Mn2AuS4 [Fd-3m]
functional: r²SCAN+SOC
spin magnetization: 0.62 T